Computed values

NaBiSe2 [R-3m], temperature: 300, doping: 20 by scattering in proportion to the density of states in r2SCAN with spin-orbit coupling -> S (n-type, 10²⁰ cm⁻³, 300 K, τ ∝ 1/DOS) -8 uV/K, thermopower at p = 10²⁰ cm⁻³ and T = 300 K with a scattering rate proportional to the density of states 290 uV/K
YRu2B2 [Fddd] by r2SCAN meta-GGA -> ΔHf -0.62 eV atom⁻¹
LiReO4 (lithium perrhenate) [P2/c] by HSE06 hybrid DFT -> theoretical VBM–CBM gap 3.85 eV
PbICl (lead chloride iodide) [Pnma], temperature: 300, bands: hse06, carriers: holes, doping: 19 by phonons at Γ and the response to a field (r2SCAN+rVV10) -> εs (AMSET input) 67.9, effective polar optical phonon energy 17 meV
Hf3GeO8 [P2/c] by a symmetry test for piezoelectricity -> maximum energy harvesting figure of merit e31,f²/ε 0.0 GPa, hydrostatic charge constant (dh) 0.0 pC/N, largest shear component of the piezoelectric tensor dij 0.0 pC/N, maximum thickness-shear electromechanical coupling coefficient k² 0.0 %
Au2O3 [Fdd2] by HSE06 hybrid DFT -> theoretical VBM–CBM gap 2.52 eV
K2GeO2S [C2/m] by r2SCAN meta-GGA -> high-frequency dielectric constant 2.83, lowest zone-centre optical mode frequency -4 cm⁻¹, highest optical phonon frequency for q → 0 including the nonanalytic term 808 cm⁻¹, static birefringence Δn(0) 0.44
Be2PdS3 [P4_2/mmc] by r2SCAN meta-GGA -> magnetization M 0.00 μ_B/atom
NaAsF6 [Fm-3m] by HSE06 hybrid DFT -> theoretical VBM–CBM gap 8.11 eV
Cu3AsS4 [P-43m] by r2SCAN meta-GGA -> ρ_calc 4.47 g/cm3, density of states at the Fermi energy 0.25 per eV per atom; vs measured: Cu3AsS4 (enargite, Pmn21): density = 4.463 g/cm³ (299 K)
antiperovskite La3InN by r2SCAN meta-GGA -> electrical resistivity due to phonon scattering at 300 K in the direction of highest conductivity, calculated with r²SCAN 40.19 uOhm cm, resistivity anisotropy ρ_max/ρ_min (r2SCAN) 1, ρph(77 K) from Ziman's formula with r2SCAN 6.86 uOhm cm, temperature coefficient of the phonon-limited resistivity at 300 K in r2SCAN 0.37 % per K, r2SCAN Drude scattering time τ at 300 K 12.8 fs, Drude plasma frequency calculated with r2SCAN 3.08 eV
BiBr3 [P21/c] by r2SCAN+rVV10 -> static dielectric constant κ 23.2